First-principles data

compound; system; method; remark; thermodynamically stable charge state with EF at the valence band maximum of amorphous HfO₂ [e]; stable defect charge for the Fermi level at the bottom of the conduction band of amorphous HfO₂ [e]
O vacancy near the amorphous HfO₂/amorphous SiO₂ interface; in the amorphous SiO₂, 0.8 Å away from interface 1; HISS; "one site in one model; shallow levels aren't counted; a nearby site is lower; a lower state of another sort isn't counted"; 2; 0.00
O vacancy near the amorphous HfO₂/amorphous Al₂O₃ interface; distance to interface 1 = 5.5 Å, in a-HfO₂, Hf coordination number 3; HISS; "one site in one model; shallow levels aren't counted; a lower structure may be missing"; 2; 0.00